First-principles data

## hexagonal KY$_3$S$_3$TeSe [P-6]
DFT-PBEsol results
electron effective mass: 0.53 electron masses

## monoclinic Cd$_4$HfSnO$_8$ [P2/m], +0.5% biaxial strain in the (010) plane
DFT-PBEsol results
electron effective mass: 0.16 electron masses

## Zn3N2O8 [P21/c]
revPBE+D3(BJ) results
electron effective mass: 0.40 electron masses

## rhombohedral Li$_2$TaNbO$_6$ [R3], -0.8% biaxial strain in the (0001) plane
DFT-PBEsol results
remark: doubtful
electron effective mass: 1.36 electron masses

## InS, two-dimensional (2D) nanosheet, -1.6% uniaxial strain in its plane, at right angles to a shortest lattice vector
r2SCAN+D4 results
electron effective mass: 0.26 electron masses

## CsCu2Br3 [Cmcm], -1% uniaxial strain along [010]
PBE+D3(BJ) results
electron effective mass: 0.32 electron masses

## rhombohedral TiMn$_3$O$_6$ [R3]
DFT (LDA) results
electron effective mass: 3.72 electron masses

## trigonal CaCd$_2$P$_2$ [P-3m1], at 6 GPa
DFT-PBEsol results
remark: doubtful
electron effective mass: 0.18 electron masses

## monoclinic LuAlSi$_2$O$_7$ [C2/c], on the lattice of LuScSi2O7
DFT-r2SCAN results
electron effective mass: 0.43 electron masses

## orthorhombic ordered Ga$_{0.75}$Al$_{0.25}$As [Pmm2], +2% biaxial strain in the (100) plane
DFT-PBEsol results
electron effective mass: 0.03 electron masses

## rutile TiO2 [P42/mnm]
DFT-PBE results
remark: doubtful
electron effective mass: 0.88 electron masses
observed: TiO2 (anatase, I41/amd): electron mass = 1 m_e (single crystal)

## beta-NaS, +2% biaxial strain in the (0001) plane
DFT-r2SCAN results
electron effective mass: 0.59 electron masses

## Na2HgI4 [I-4], -1% biaxial strain in the (001) plane
DFT-r2SCAN results
electron effective mass: 0.55 electron masses

## Cd2Zn2SeSTe2 [P3m1, No. 156], in the Hg2Zn2SeSTe2 lattice
DFT-PBEsol results
electron effective mass: 0.09 electron masses

## orthorhombic ordered Ga$_{0.2}$Al$_{0.8}$Sb [Imm2], +2% uniaxial strain along [010]
DFT-PBEsol results
remark: doubtful
electron effective mass: 0.16 electron masses

## Cd4SSeTe2 [Pm, #6], P = 1.5 GPa
PW91 results
electron effective mass: 0.06 electron masses

## rhombohedral InP [R-3m]
PBE+D3(BJ) results
remark: doubtful
electron effective mass: 0.26 electron masses
observed: InP (F-43m): electron mass = 0.08 m_e (300 K)

## MgZn6O7 [C2/m]
DFT (LDA) results
electron effective mass: 0.23 electron masses

## orthorhombic ordered Sn$_{0.25}$Si$_{0.75}$C [Amm2], +0.8% uniaxial strain along [100]
DFT-PBE results
electron effective mass: 0.30 electron masses

## orthorhombic HfZrTi$_2$O$_8$ [C222], +2% biaxial strain in the (100) plane, other dimensions held
DFT-r2SCAN results
remark: doubtful
electron effective mass: 0.90 electron masses

## Ba2HfZrO6 [P4/mmm]
DFT-PBEsol results
electron effective mass: 0.47 electron masses

## rhombohedral Sc$_2$InAl$_2$N$_5$ [R-3m]
DFT-PBE results
electron effective mass: 0.41 electron masses

## monoclinic KLaSiS$_4$ [P2$_1$/m], -1% uniaxial strain along [100]
DFT-PBEsol results
electron effective mass: 1.35 electron masses

## SeI2 [P42/mnm]
TASK results
electron effective mass: 0.70 electron masses